Simulation summary

Crystal	Case	Functional	Result
gaseous TiCpCl2F	-	ωB97X-D3(BJ)	permanent electric dipole moment (μ) 4.62 D
gaseous Ga2(CH2SiMe3)4(OSiMe3)2 (CH2SiMe3 has SMILES C[Si](C)(C)[CH2-])	from the crystal with space group P-1, 2 formula units per primitive cell, hypothetical packing copied from the In analogue	rev-vdW-DF2	net dipole moment 0.23 D; average Ga–O bond length 1.996 Å; average Ga–C bond length 1.977 Å
gaseous Ge(CH3)4	-	ωB97X-D3(BJ)	permanent electric dipole moment (μ) 0.00 D
gaseous MnHCp	-	ωB97X-D3(BJ)	permanent electric dipole moment (μ) 1.48 D